DFT results

We ran r2SCAN on monoclinic La₂Cu₂Al₃ in No. 12 and found that its elastic constant (C11) is 121 GPa, its elastic constant (C12) is 55.0 GPa, its elastic constant (C13) is 49.0 GPa, its elastic constant (C22) is 140 GPa, its elastic constant (C23) is 49.0 GPa and its elastic constant (C33) is 127 GPa.
When cubic RhPdZnIn in No. 216 is calculated with r2SCAN, the volume is 15.3 Å³/atom.
We ran r2SCAN on monoclinic Th(AsO₄)F in No. 12 and found that its electron density of states mass is 1.3 m_e, its effective density of conduction states at 300 K is 3.5e+19 per cm³, its distance to the next conduction band is 0.64 eV, its hole mass is 3.6 m_e, its hole density of states mass is 4.3 m_e and its effective density of valence states at 300 K is 2.2e+20 per cm³.
When monoclinic InSn₅Te₆ in No. 12 is calculated with r²SCAN+rVV10, the nearest neighbours (Sn–Te) is 3.13 Å and the nearest neighbours (In–Te) is 3.14 Å.
We ran HSE06 on orthorhombic Ca₃AlP₃ in No. 64 and found that its theoretical band gap is 1.88 eV.
When cubic TaCoNiZn in No. 216 is calculated with r2SCAN, the site moments (Co) is 1.43 μB and the site moments (Ni) is 0.58 μB.
We ran r2SCAN on rhombohedral Ba₆RhAu₂In in No. 146 and found that its volume is 42.6 Å³/atom.
When tetragonal HfNb₃Mn₄ in No. 123 is calculated with r2SCAN, the states at the Fermi level per eV per atom of its element (Hf 5d) is 0.15, the states at the Fermi level per eV per atom of its element (Nb 4d) is 0.20 and the states at the Fermi level per eV per atom of its element (Mn 3d) is 0.65.